Calculated properties

[r2SCAN+rVV10] adsorbate-free InAs(110), band of the As-Si stretch of Si bonded to As and three C (one mode per cell) at the reacting site after the step SiMe3(NMe2) → SiMe3* + NMe2*, lateral cell size 1.6 nm² (remark: not checked against measurements; the product may have lower forms): per-cell infrared absorption intensity for light polarized normal to the surface = 6.9 km/mol
[RPBE//r2SCAN+rVV10] clean (110)-oriented InSb surface, reaction As4(g) → As4* (adsorption of a growth species), 1.80 nm² slab cell (remark: not checked against measurements): Ead (< 0 for a bound adsorbate) = 0.11 eV
[r2SCAN+rVV10] antipolar Pbca-HfO2 with 12.5% of the host cations replaced by scandium and 6.25% by molybdenum, unstressed, disorder represented by a single Hf26Sc4Mo2O64 quasirandom cell (remark: not checked against measurements): energy referenced to the polar Pca21 structure = -9.5 meV per formula unit
[r2SCAN] amorphous oxide of In and Ga in the atomic ratio 2:1, O atom (bonded to 2 In and 1 Ga; 3.11 Å from the defect) at an O vacancy holding one H (charge -1; as H on metal; the missing O was bonded to 1 In and 2 Ga; nearest metals Ga at 1.7 Å, Ga at 1.9 Å, In at 1.9 Å, In at 3.2 Å and In at 3.3 Å) (remark: such values missed their lab check; a learned potential made the glass; it may ionize in a larger cell; metals trap two of the electrons, and in HSE06 such forms are almost never as stable as charge +1): ¹⁷O quadrupole coupling constant (C_Q) = 4.67 MHz, quadrupolar asymmetry parameter ηQ = 0.65
[rev-vdW-DF2] Sn_2/GaAs(110) (clean surface), not reacted with the substrate (remark: the same calculation in r2SCAN+rVV10 missed its lab check): flat-lying to heaped or upright conversion energy = 1.41 eV
[PBEsol] otherwise clean Si0.25Ge0.75(001)-2×1, band of the Si-H stretch of SiH bonded to three Ge (one mode per cell) at the reacting site before the step H* + H* → H2(g) (at neighbouring atoms of two dimers in one row (Si-H and Si-H)), lateral cell size 2.5 nm² (remark: not checked against measurements; rough, from few k-points): sum of the two in-plane components of the infrared intensity per cell = 28 km/mol
[ωB97M-V//ωB97X-D3(BJ)] gas-phase dissociation BCl2(hmds)⁻ → BCl2 + hmds⁻, hmds: bis(trimethylsilyl)amido (remark: not checked against measurements; the ion is at best metastable; a dipole-bound anion wouldn't show in this basis): dissociation energy D_0 = 3.06 eV
[r2SCAN] Mo (Im-3m, #229), substitutional P impurity (PMo), supercell, N_sites = 108 (remark: not checked against measurements): energetic preference for this site over interstitial P (any removed host atom referenced to the bulk) = 3.84 eV
[r2SCAN with HSE06 band edges] wurtzite BeO, interstitial Mg (Mg_{i}) (remark: a lower state may be missing; the guest may have taken a host atom's site; the carriers may be the host's own; such peaks were too low in GaN): photoluminescence peak energy for radiative recombination of a valence-band hole with the defect in charge state 0 = 4.25 eV
[r2SCAN with a full core hole] amorphous In-Ga-Zn oxide (In:Ga:Zn = 2:1:1), O atom (of a hydroxyl; neighbours In at 2.08 Å (which has 6 O), In at 2.29 Å (6 O), In at 2.51 Å (7 O); H at 0.982 Å; 0.98 Å from the defect) at interstitial H (charge +1; as a hydroxyl; nearest metals Zn at 2.5 Å, In at 2.5 Å, Ga at 2.7 Å, In at 2.7 Å and In at 2.9 Å), 1 eV broadening, energy scale calibrated to ZnO's measured peak (remark: such values missed their lab check; a learned potential made the glass; includes a lasting rearrangement of the glass): O K-edge onset energy (σ = 0.25 Mb) = 533.21 eV, O K-edge absorption centroid position in the 528–548 eV window = 539.40 eV, X-ray absorption peak energy Ep (O K edge, 1st of 2 peaks) = 534.8 eV, O K-edge NEXAFS peak energy (2nd peak out of 2) = 537.8 eV
[r2SCAN+rVV10] Si(100)-(2×1), with one OH and one H on each dimer, and every OH on the same side of the row, reaction O-H* + O-Zr(C5H5)(NMe2)2* → (O)2Zr(C5H5)(NMe2)* + HNMe2 (later ligand exchange; following O-H* + ZrCp(NMe2)3 → O-Zr(C5H5)(NMe2)2* + HNMe2; the grafted Zr is bonded to one O of the surface), 1.18 nm² cell (remark: its k-points omit Γ, so the gap may be too wide; may be largely strain): highest occupied orbital energy E_HOMO of the reacted slab (vacuum level at zero, any gaseous product desorbed) = -4.46 eV, E_LUMO − E_vac of the slab after reaction, with any gaseous byproduct removed = -2.93 eV
[r2SCAN on HSE06 geometries] theta-Al2O3 (C2/m, #12), Si-for-Al substitution neighboring a Hf-for-Al substitution (SiAl–HfAl), charge +1, spin 1/2, on the Al site with 4 O at a mean 1.77 Å and the Al site with 6 O at a mean 1.93 Å, about Cs symmetry, nucleus: Hf with 6 O at 2.03 to 2.25 Å, part of the defect and with the most spin (remark: hardly checked against measurements for such a metal; this charge is never the stable one; the orbital term is left out, and may be large; the isotropic part lacks core polarization): A_iso(¹⁷⁷Hf) = 231 MHz, ¹⁷⁷Hf dipolar HFC A_dip (A∥ = A_iso + 2A_dip) = -9.13 MHz
[optB88-vdW//rev-vdW-DF2] SiCl4(ads) → SiCl3(ads) + Cl(ads) on tetragonal WSi2(112) (Si termination, Si precoverage 14.5 nm⁻²), simulation cell of 1.24 nm² in the surface plane (remark: not checked against measurements; an adsorbed state may be short-lived; the surface itself rearranges; the search may have missed a lower arrangement of the layer): energy of reaction with all species adsorbed separately = -2.08 eV
[HSE06] wurtzite GaN, Fe-for-Ga substitution neighboring a Cd-for-Ga substitution (FeGa–CdGa), charge 0, spin 2, about C1 symmetry, nucleus: Ga with 4 N at 1.93 to 1.96 Å, 3.23 Å from the atom with the most spin (remark: the isotropic part lacks core polarization): A_iso(⁶⁹Ga) = 22.8 MHz, dipolar hyperfine coupling T(⁶⁹Ga) (A∥ = A_iso + 2T) = 1.89 MHz
[TASK on r2SCAN+rVV10 geometries] γ-InSe (R3m) with 2 at.% of the Se sublattice occupied by Br (3.4×10^20 cm^-3), bulk layered solid, neutral supercell doping, In-bonded site (3 neighbors) in the +z half of its layer, frozen undoped r2SCAN+rVV10 lattice, site point group 3m, scalar-relativistic (no SOC) (remark: not checked against measurements; another form is close in energy, and other methods may prefer it): Fermi energy referenced to the CBM (RBA, dopant-free host, same electron density) = 0.629 eV, electronic density of states at EF from the undoped band structure, rigidly filled with the same number of conduction electrons = 2.5e+21 per eV per cm³
[HISS] N on O's site with added H near the interface of amorphous Al2O3 on ZnO(11-20), 2.3 Å deep in ZnO, measured from interface 1 (remark: one site in one model; the passivant doesn't stay bonded at the defect; not checked against measurements): binding energy Eb referenced to an isolated H atom, positive for a bound state, with the defect charge unchanged at +3 = 3.55 eV, binding energy Eb referenced to an isolated H atom, positive for a bound state, with the defect charge unchanged at +1 = 4.45 eV